Computed values

dolomite-type MgCdC2O6 in R-3, -1.5% uniaxial strain along [11-20] by GGA-PBEsol (remark: doubtful) -> electron effective mass m* 0.95 mₑ
Na2TiN2 in P-3m1 by PET-MAD-S 1.6 (machine-learned potential) -> bulk modulus K 54 GPa
Y₂ScAlO₆ (yttrium scandium aluminum oxide) in R3̄ by HSE06 hybrid DFT -> theoretical energy gap 6.02 eV
PbMg₂As₂O₈ in R3̄ by TASK -> electron effective mass m* 0.76 mₑ
tungsten(IV) telluride in P6̄m2, -1% biaxial strain in the (0001) plane by rev-vdW-DF2 -> atomic volume 25.7 Å³ per atom
MgZr₂Mo intermetallic in P4/mmm by PBEsol+SOC (remark: doubtful: it includes the strain energy of another functional's geometry) -> enthalpy of formation 0.00 eV/atom
dibismuth tritelluride in P2₁/m by GGA-PBEsol -> directionally averaged hole effective mass (harmonic mean) 0.326 mₑ, median optical excitation energy 2.004 eV [expt.: Bi2Te3 (R-3m): hole mass = 0.21 m_e (300 K)]
P₂S₂Se in R3̄m by rev-vdW-DF2 -> bulk modulus K 44 GPa
RuPt₃Al₄ intermetallic in P4/mmm by r2SCAN meta-GGA -> ρ_calc 11.76 g/cm³, average nearest-neighbour interatomic distance 2.625 Å, lattice parameter along the a axis 4.106 Å, c 6.655 Å, average distance from the Pt site to its 8 nearest neighbors 2.655 Å
La2Cu2O5 in Pbam by PBEsol+DMFT -> long-time d-shell moment in the paramagnet (maximum over sites) 0.778 μB, maximum equal-time d-shell moment 0.920 μB
TaMo₃Se₆Te₂ in Cm, +2% uniaxial strain along [100] by HISS -> theoretical energy gap 0.00 eV
LaOs₄As₁₂ (lanthanum osmium arsenide) in Im3̄, at 6 GPa by r2SCAN meta-GGA -> theoretical energy gap 0.00 eV [expt.: LaOs4As12 (filled skutterudite, Im-3) at ambient pressure: band gap = 0 eV (a metal, no gap)]